cubic Mg6PdO8 (Fm-3m), electrons; r2SCAN+SOC; highest power factor over relaxation time (300 K) 11 ×10¹⁰ W/(m K² s); highest power factor over relaxation time (600 K) 27 ×10¹⁰ W/(m K² s); highest power factor over relaxation time (900 K) 40 ×10¹⁰ W/(m K² s)
rhombohedral LaOF (R-3m), holes; HSE06+SOC; highest power factor over relaxation time (300 K) 17 ×10¹⁰ W/(m K² s); highest power factor over relaxation time (600 K) 33 ×10¹⁰ W/(m K² s); highest power factor over relaxation time (900 K) 42 ×10¹⁰ W/(m K² s)